DFT results

Crystal, Symmetry, Case, Functional, Remark, CBM effective mass [m0]
CuAuCs₂O₂, C2/m, -, PBE, doubtful, 1.13
ordered CdS₀.₅Se₀.₅, P3m1, "(0001)-plane biaxial strain: +1%, cell clamped out of plane", optB88-vdW, doubtful: the differences between the cells may be largely numerical noise or rounding, 0.07
YLaMgO₄, I4mm, cell parameters taken from MgLaScO₄, r²SCAN, -, 0.53
CdLi₂SiSe₄, I-4, -, GLLB-SC, -, 0.30
MgLi₆F₈, Fm-3m, -, PBEsol, -, 0.74
ordered PbZr₀.₅Ti₀.₅O₃, P4mm, "(001)-plane biaxial strain: +2.4%, cell clamped out of plane", PBEsol, doubtful, 0.89
TiSnPb₂O₆, Amm2, -, PBE, doubtful, 1.00
Li₂BaSe₂, I4/mmm, -, PBE, doubtful, 0.48
WSnO₅, Pm, "biaxial ε∥ = +0.8%, (001) plane", PBE, doubtful, 0.58
MnZrO3, R-3, +0.8% uniaxial strain along [1-100], PBEsol, doubtful, 2.37
WMoSe2Te2, P3m1, +0.75% uniaxial strain along [11-20], LDA, doubtful, 0.57
GeSiO4, P21, +1.6% biaxial strain in the (001) plane, PBEsol, -, 0.57
HfBr₂, -, 2D form, WC, -, 0.39
ordered BaZr₀.₅Ti₀.₅O₃, Pmm2, -, GLLB-SC, doubtful: the result may have an error that comes from the set-up or the analysis, 1.42
BiGaSc₂O₆, Cm, -, PBEsol, -, 1.15
ordered AlAs₀.₅Sb₀.₅, R3m, -, PBEsol, -, 0.10
ordered Ga₀.₇₅Al₀.₂₅N, Pm, uniaxially strained by +1.2% along [010], PBEsol, -, 0.21
ordered Ba₀.₅Sr₀.₅Mo₀.₅W₀.₅O₄, I-4, cell parameters taken from BaCaMoWO₈, r²SCAN, -, 2.38
HfGeO₄, P2₁2₁2, -, mBJ, -, 0.54
Li4TeO5, P-1, -4.5% biaxial strain in the (010) plane, PW91, -, 0.72
MgB₂F₈, P-3m1, -, PBEsol+D3(BJ), -, 0.65
Be₃HgS₂Se₂, Pmm2, -, PBEsol, -, 0.25
LiFeBiNbO6, Pm, -, PBEsol, doubtful, 1.40
NbRbO₃, Pm-3m, -, WC, -, 0.38